First-principles data

- film of fcc aluminum (100) on rhombohedral NaRhO2 (10-14): r²SCAN+rVV10 (remark: this method failed a lab check: work of separation) ideal work of separation (W_sep) 2.19 J/m^2
- film of cubic HfW2 (111) on fcc copper (111), fit 2: r²SCAN+rVV10 ideal work of separation (W_sep) 4.26 J/m^2, shortest interfacial contact distance 2.51 Å, ΔΦ (HfW2 relative to Cu) 0.323 eV
- film of tetragonal zinc fluoride (100) on cubic rubidium chloride (100): r²SCAN+rVV10 ideal work of separation (W_sep) 0.399 J/m^2, shortest interfacial contact distance 2.43 Å, interface dipole 2.55 eV
- film of trigonal magnesium iodide (0001) on hexagonal molybdenum diselenide (0001): r²SCAN+rVV10 ideal work of separation (W_sep) 0.215 J/m^2, shortest interfacial contact distance 3.78 Å, interface dipole -0.128 eV
- film of cubic AuZn (111) on orthorhombic platinum monogermanide (001): r²SCAN+rVV10 ideal work of separation (W_sep) 2.30 J/m^2, shortest interfacial contact distance 2.48 Å, ΔΦ (AuZn relative to PtGe) -0.227 eV
- film of fcc platinum (111) on titanium dioxide (101) [P42/mnm], fit 2: r²SCAN+rVV10 (remark: this method failed a lab check: work of separation) ideal work of separation (W_sep) 1.42 J/m^2
- film of hexagonal indium nitride (10-10) on γ-Bi2MoO6 (110): r²SCAN+rVV10 ideal work of separation (W_sep) 1.37 J/m^2, shortest interfacial contact distance 2.17 Å, interface dipole -0.0338 eV
- film of cubic sodium chloride (100) on cubic zinc diselenide (100): r²SCAN+rVV10 ideal work of separation (W_sep) 0.201 J/m^2, shortest interfacial contact distance 3.30 Å, interface dipole -0.129 eV
- film of trigonal BaMg2Sb2 (0001) on tetragonal Sm2O2Te (103), fit 2: r²SCAN+rVV10 ideal work of separation (W_sep) 0.826 J/m^2, shortest interfacial contact distance 2.00 Å, interface dipole 0.249 eV
- I4/mcm CoSn2(101) on Fm-3m Cu(100): r²SCAN+rVV10 ideal work of separation (W_sep) 2.38 J/m^2, shortest interfacial contact distance 2.51 Å, ΔΦ (CoSn2 relative to Cu) -0.233 eV
- film of titanium disilicide (021) [Cmcm] on fcc gold (110), fit 3: r²SCAN+rVV10 ideal work of separation (W_sep) 2.66 J/m^2, shortest interfacial contact distance 2.32 Å, ΔΦ (TiSi2 relative to Au) -0.140 eV
- film of cubic titanium nitride (100) on trigonal MgO2H2 (0001): r²SCAN+rVV10 (remark: this method failed a lab check: work of separation) ideal work of separation (W_sep) 0.623 J/m^2
- film of cubic HfRu (111) on hexagonal BaAgP (0001): r²SCAN+rVV10 (remark: this method failed a lab check: work of separation) ideal work of separation (W_sep) 2.15 J/m^2
- film of cubic calcium telluride (100) on monoclinic HZO (001) [ferroelectric hafnia (100)]: r²SCAN+rVV10 ideal work of separation (W_sep) 0.644 J/m^2, shortest interfacial contact distance 2.35 Å, interface dipole -0.321 eV
- film of orthorhombic bismuth trifluoride (101) on rhombohedral Sb2TeSe2 (0001): r²SCAN+rVV10 ideal work of separation (W_sep) 0.277 J/m^2, shortest interfacial contact distance 3.11 Å, interface dipole 0.679 eV
- film of WC-type molybdenum phosphide (0001) on hexagonal LaZn5 (0001): r²SCAN+rVV10 ideal work of separation (W_sep) 4.09 J/m^2, shortest interfacial contact distance 2.66 Å, ΔΦ (MoP relative to LaZn5) -0.449 eV
- film of cubic zinc sulfide (110) on rhombohedral Bi2Te2S (0001): r²SCAN+rVV10 ideal work of separation (W_sep) 0.252 J/m^2, shortest interfacial contact distance 3.36 Å, interface dipole 0.201 eV
- film of cubic tantalum carbide (100) on fcc copper (111), fit 3: r²SCAN+rVV10 ideal work of separation (W_sep) 2.32 J/m^2, shortest interfacial contact distance 2.06 Å, ΔΦ (TaC relative to Cu) -1.43 eV
- film of β-Mn-type Mo3Al2C (110) on rhombohedral LiPb (01-12): r²SCAN+rVV10 ideal work of separation (W_sep) 1.95 J/m^2, shortest interfacial contact distance 2.62 Å, ΔΦ (Mo3Al2C relative to LiPb) 0.380 eV
- film of orthorhombic lead zirconate (011) on titanium dioxide (100) [P42/mnm]: r²SCAN+rVV10 ideal work of separation (W_sep) 1.04 J/m^2, shortest interfacial contact distance 1.75 Å, interface dipole -0.959 eV
- Fm-3m Co2MnAl(110) on Fm-3m Ca(110): r²SCAN+rVV10 ideal work of separation (W_sep) 2.08 J/m^2, shortest interfacial contact distance 2.72 Å, ΔΦ (Co2MnAl relative to Ca) 2.00 eV
- film of cubic LaRu2 (110) on bcc tungsten (110): r²SCAN+rVV10 ideal work of separation (W_sep) 5.00 J/m^2, shortest interfacial contact distance 2.45 Å, ΔΦ (LaRu2 relative to W) -1.39 eV
- film of P-AuBr (001) on cubic sodium fluoride (100), fit 2: r²SCAN+rVV10 ideal work of separation (W_sep) 0.171 J/m^2, shortest interfacial contact distance 3.11 Å, interface dipole 0.268 eV
- film of tetragonal tin dioxide (100) on tetragonal copper indium diselenide (110): r²SCAN+rVV10 ideal work of separation (W_sep) 0.691 J/m^2, shortest interfacial contact distance 2.00 Å, interface dipole 1.18 eV
- F-43m BeS(110) on R-3c Al2O3(01-12): r²SCAN+rVV10 ideal work of separation (W_sep) 1.32 J/m^2, shortest interfacial contact distance 1.64 Å, interface dipole 1.86 eV
- film of monoclinic ScAl3N4 (010) [wurtzite (11-20)] on hexagonal Al5C3N (0001): r²SCAN+rVV10 ideal work of separation (W_sep) 1.49 J/m^2, shortest interfacial contact distance 1.90 Å, interface dipole 0.126 eV
- film of hexagonal cobalt (0001) on cubic indium phosphide (110): r²SCAN+rVV10 (remark: this method failed a lab check: work of separation) ideal work of separation (W_sep) 2.06 J/m^2
- film of cubic cobalt aluminate (110) on α-Ge3N4 (10-10): r²SCAN+rVV10 ideal work of separation (W_sep) 2.14 J/m^2, shortest interfacial contact distance 1.74 Å, interface dipole -0.195 eV
- film of orthorhombic molybdenum trioxide (100) on fluorite calcium fluoride (110): r²SCAN+rVV10 ideal work of separation (W_sep) 0.309 J/m^2, shortest interfacial contact distance 2.53 Å, interface dipole -0.213 eV
- film of γ′-Cu3Al (001) on fcc cobalt (111): r²SCAN+rVV10 ideal work of separation (W_sep) 3.79 J/m^2, shortest interfacial contact distance 2.44 Å, ΔΦ (Cu3Al relative to Co) -0.386 eV
- film of rhombohedral thorium(IV) nitride (0001) on monoclinic boron carbide (010): r²SCAN+rVV10 ideal work of separation (W_sep) 3.05 J/m^2, shortest interfacial contact distance 1.49 Å, interface dipole -1.23 eV
- film of hexagonal niobium diselenide (0001) on titanium dioxide (100) [P42/mnm]: r²SCAN+rVV10 (remark: this method failed a lab check: work of separation) ideal work of separation (W_sep) 0.282 J/m^2